r²SCAN ΔSCF on r²SCAN+rVV10 geometries gives a surface Hf atom (bonded to 6 O, and to O of the adsorbate; 1.8 Å below the adsorbate-free surface's top heavy atom) beside the adsorbed product of the step (O)2Hf(NEtMe)2* + H2O → (O)2Hf(NEtMe)(OH)* + HNEtMe (earlier: Hf(NEtMe)4 binds at O-H and loses NEtMe as HNEtMe, then the grafted group loses NEtMe as HNEtMe to another O-H) on OH-terminated m-HfO2(-111) (terminal OH: 2.3 nm⁻², bridging OH: 2.3 nm⁻²) (coverage 0.76 per nm²) (remark: its lab check passed, but had no case like this; the product may have lower forms; less sure for a transition metal in a compound) a hafnium 4f7/2 core-electron binding energy shift (ΔCEBE) from the same level in the substrate of 0.10 eV, a Hf 4f7/2 XPS shift due to initial-state effects, measured from the substrate's own peak of 0.03 eV and a final-state (screening) contribution to the Hf 4f7/2 binding energy shift from the substrate line of 0.07 eV.